Q: What does transition-state theory on r2SCAN+rVV10 (no better than guessing on published processes) give for the initial uptake of tetrakis(dimethylamido)molybdenum with no inhibitor on bare Mo(110) surface versus an amorphous Si3N4 surface with 4.3 NH2 per nm² and 4.3 NH per nm² (precursor at 10 Pa) (remark: this method missed its lab check on sticking probabilities; first steps on ideal surfaces, not a film's selectivity; one patch of a glass that a learned potential made; the reference surface relaxed to a lower form; the slab has a lower form; this approach missed its lab check on selectivity; uptake on Mo(110) may be too high)?
A: The log10 of the uptake rate on Mo(110) over that on Si3N4 (150 °C) is 5.5, the log10 of the uptake rate on Mo(110) over that on Si3N4 (250 °C) is 5.7 and the log10 of the uptake rate on Mo(110) over that on Si3N4 (350 °C) is 5.9.